DFT results

| crystal | case | theory | remark | quadrupole coupling C_Q of ¹⁷O [MHz] |
|---|---|---|---|---|
| amorphous InGaZnO4 (cooled at 270 K/ps) | O atom (bonded to 1 In and 2 Ga at 1.88 to 2.17 Å), defect-free, quenched sample 5 | HSE06 on r2SCAN geometries | such values missed their lab check; a learned potential made the glass | 4.94 |